Computed values

## ZrSnS4 [P2/m], sheet, 2 layers
rev-vdW-DF2 results
ionization energy: 6.77 eV

## In4GaP2Sb3 [No. 8], neutral In on the P site (next to 1 Ga and 3 In), simulation box of 30 atoms
GGA-PBE results
average nearest-neighbor outward relaxation at the defect site: 0.172 Å
displacement d_max of the most displaced host atom: 0.307 Å

## alpha-gallium (010) surface, 3.8 Å thick film
GGA-PBEsol results
surface energy γ: 0.74 J m⁻²
expt.: Ga (Cmce): mean surface energy 0.77 J/m² (293 K)

## Sc5InN6 (100) surface [No. 12], 14.3 Å thick film
TPSS results
remark: doubtful: it includes the strain energy of another functional's geometry
surface energy γ: 2.81 J m⁻²

## orthorhombic GeS [Pnma], sheet, 2 layers
DFT-LDA results
orientationally averaged effective hole mass (harmonic average): 0.307 m₀

## Ca2Pt3O8 [No. 166]
GGA-PBE results
arithmetic mean of the Voigt and Reuss shear moduli: 43.56 GPa
Hill Young's modulus EH: 116.4 GPa
elastic modulus C11: 224.1 GPa
elastic modulus C12: 103.7 GPa
elastic modulus C13: 73.95 GPa
elastic modulus C33: 150.3 GPa

## scandium tantalate (ScTaO4) [No. 36]
r2SCAN meta-GGA results
remark: doubtful
orientationally averaged effective hole mass (harmonic average): 1.692 m₀

## In5GaTe2Se4, freestanding sheet
DFT-LDA results
remark: doubtful
E_vac − E_CBM: 4.62 eV

## SnSi3O8 [C2/m]
mBJ results
electron effective mass: 0.40 m₀

## L10 NiFe (110) surface, 10.5 Å thick film
GGA-PBEsol results
net spin moment: 1.66 μB per atom

## Ta3Nb4W [Pmmm]
optB88-vdW results
density of electronic states g(E) within roughly 0.4 eV on either side of the Fermi level: 1.276 states/eV per atom
E_mix (ref. Ta3W5 and Ta3Nb5, both Pmmm): 10.85 meV per atom

## In2GaTe3 [No. 164], Ge-for-Ga substitution, 1 of 4 replaced
WC results
remark: doubtful: it includes the strain energy of another functional's geometry
substitutional energy: 0.24 eV

## In3GaSe4 [No. 156], neutral interstitial Ga, 32 atoms per supercell, pure elements as reference
PET-OMAD-S (machine-learned potential) results
remark: doubtful: it includes the strain energy of another functional's geometry
E_form: 0.86 eV

## TaNbCN [No. 160]
GGA-PBEsol results
density of electronic states g(E) within roughly 0.4 eV on either side of the Fermi level: 0.300 states/eV per atom

## β-gallium(III) oxide (100) surface [No. 12], 6.0 Å thick film
revPBE+D3(BJ) results
remark: doubtful: it includes the strain energy of another functional's geometry
surface energy γ: 0.80 J m⁻²

## CuGaI4 [I-4], neutral Cu vacancy, 30-atom cell, from the pure elements
PBEsol+D3(BJ) results
remark: doubtful: it includes the strain energy of another functional's geometry
E_form: 0.22 eV